Crystal, Symmetry, Method, Remark, Effective mass of electrons [m_e]
PbMg₄S₃Se₂, C2/m, PBEsol, doubtful, 0.43
Na₂HOCl, P2₁/m, r2SCAN+D3(BJ), -, 0.44